GaIrMnCr [F-43m, #216] by DFT (r2SCAN) → elastic constant (C11) 210 GPa, elastic constant (C12) 144 GPa, elastic constant (C44) 131 GPa
In2Zn2Ba3 [C2/m, #12] by DFT (r2SCAN) → elastic constant (C44) 21.5 GPa, elastic constant (C55) 16.4 GPa, elastic constant (C66) 8.3 GPa, elastic constant (C15) 1.2 GPa, elastic constant (C25) -0.7 GPa, elastic constant (C35) 0.4 GPa